Computed values

According to LAK, a neutral nitrogen interstitial defect in Ti4CuSe8 in I-4m2 (26-atom cell, from the pure elements) (remark: doubtful: it includes the strain energy of another functional's geometry) has a defect formation energy of 1.0 eV.

At the SG4 level, Pd8Zn2As in Immm shows a calculated band gap of 0.0 eV.

According to r²SCAN, the (110) surface of ScZr3Cu4 in P4/mmm (6.8 Å film) has a surface energy of 1.6 J/m2.

At the DFT-LDA level, CoNiGe(100) in Pmc21 (9.4 Å film) (remark: doubtful: it includes the strain energy of another functional's geometry) shows a surface energy of 2.5 J/m2.

At the r²SCAN level, Mg4RhPd2Au(11-20) in R-3m (11.1 Å film) shows a mean distance to the nearest neighbour of 2.667 Å, a distance between the film's outermost nuclei of 9.294 Å and a shortest distance between two atoms of 2.594 Å.

According to SevenNet-0 (machine-learned potential), ordered Sr2.5Ca0.5Sn5 in Amm2 has an energy of formation of -0.6 eV/atom.

At the GAM level, CaLaSi2(001) in Cmcm (9.8 Å film) shows a density of states within about 0.2 eV of the Fermi level of 0.634 states/eV per atom.

At the GGA-PBEsol level, Pd2NiAu in R-3m shows a volume of 14 Å³/atom.

At the SCAN level, a neutral barium-site vacancy in Ba2OsH6 in Fm-3m (36-atom cell, from the pure elements) (remark: doubtful: it includes the strain energy of another functional's geometry) shows a defect formation energy of 5.8 eV.

At the PET-OMat-S (machine-learned potential) level, the (11-20) surface of CsCrVCl6 in P312 (12.4 Å film) shows a surface energy of 0.2 J/m2.

According to HSE, ScAlO3(010) in P21/m (6.5 Å film) has a surface energy of 1.5 J/m2.

According to GGA-PBEsol, LaIrGe2Si in I4mm has a volume of 19 Å³/atom.